{"compound": "La₂TmInO₆", "space_group": "#14", "method": "r2SCAN meta-GGA", "energy offset between the first and second valence bands [eV]": 0.00}
{"compound": "Tl₂TeI₂Br₄", "space_group": "#87", "method": "r²SCAN+rVV10", "energy offset between the first and second valence bands [eV]": 0.59}
{"compound": "CsTaPS₆", "space_group": "#14", "method": "r²SCAN+rVV10", "energy offset between the first and second valence bands [eV]": 0.00}
{"compound": "BaGeV₂O₈", "space_group": "#12", "method": "r2SCAN meta-GGA", "energy offset between the first and second valence bands [eV]": 0.22}
{"compound": "Rb₂La₂CeO₆", "space_group": "#12", "method": "r2SCAN meta-GGA", "energy offset between the first and second valence bands [eV]": 0.00}
{"compound": "SrTi(AsO4)2", "space_group": "P-3", "method": "r2SCAN meta-GGA", "energy offset between the first and second valence bands [eV]": 0.36}
{"compound": "Mg₄P₆ON₁₂", "space_group": "#217", "method": "r2SCAN meta-GGA", "energy offset between the first and second valence bands [eV]": 0.00}
{"compound": "Nd4N2Se3", "space_group": "C2/c", "method": "r2SCAN meta-GGA", "energy offset between the first and second valence bands [eV]": 0.09}
{"compound": "CsScP₂SeS₆", "space_group": "#5", "method": "r²SCAN+rVV10", "energy offset between the first and second valence bands [eV]": 0.28}
{"compound": "SrAgScTe₃", "space_group": "#63", "method": "r²SCAN+rVV10", "energy offset between the first and second valence bands [eV]": 0.04}
{"compound": "Cs₃Pr₂ScSe₆", "space_group": "#12", "method": "r²SCAN+rVV10", "energy offset between the first and second valence bands [eV]": 0.00}
{"compound": "Cu₃POSe₃", "space_group": "#8", "method": "r2SCAN meta-GGA", "energy offset between the first and second valence bands [eV]": 0.62}
{"compound": "C5H5NO5S", "space_group": "P212121", "method": "r²SCAN+rVV10", "energy offset between the first and second valence bands [eV]": 0.00}
{"compound": "Sr₂MgMoO₆", "space_group": "#12", "method": "r2SCAN meta-GGA", "energy offset between the first and second valence bands [eV]": 0.03}
{"compound": "Bi₂(SO₄)₃", "space_group": "#15", "method": "r2SCAN meta-GGA", "energy offset between the first and second valence bands [eV]": 0.00}
{"compound": "K₄Pd(PO₄)₂", "space_group": "#12", "method": "r2SCAN meta-GGA", "energy offset between the first and second valence bands [eV]": 0.08}
{"compound": "C₅H₁₂F₅N₂P", "space_group": "#9", "method": "r²SCAN+rVV10", "energy offset between the first and second valence bands [eV]": 0.00}
{"compound": "MgSc2F8", "space_group": "C2/m", "method": "r2SCAN meta-GGA", "energy offset between the first and second valence bands [eV]": 0.09}
{"compound": "Ba6Sb3As", "space_group": "P21/c", "method": "r²SCAN+rVV10", "energy offset between the first and second valence bands [eV]": 0.00}
{"compound": "SnP₂H₈Br₆", "space_group": "#225", "method": "r²SCAN+rVV10", "energy offset between the first and second valence bands [eV]": 0.00}
{"compound": "CsRbGeOSeS", "space_group": "#12", "method": "r²SCAN+rVV10", "energy offset between the first and second valence bands [eV]": 0.00}
{"compound": "KHgF₂", "space_group": "#6", "method": "r2SCAN meta-GGA", "energy offset between the first and second valence bands [eV]": 1.18}
{"compound": "Pb₂CdBr₆", "space_group": "#147", "method": "r²SCAN+rVV10", "energy offset between the first and second valence bands [eV]": 0.11}
{"compound": "Na2ZnGeS4", "space_group": "I-4", "method": "r2SCAN meta-GGA", "energy offset between the first and second valence bands [eV]": 0.39}